Simulation summary

[GLLB-SC] tetragonal Cd₄S₂TeSe [I4̄2m]: hole conductivity effective mass (directional harmonic mean) = 0.284 mₑ
[PBE] double perovskite strontium aluminum tantalate [Fm3̄m], neutral strontium antisite on the tantalum site (SrTa), 40-site supercell: cell spin magnetic moment = 3 Bohr magnetons, largest single-site spin moment (m_max) = 0.248 Bohr magnetons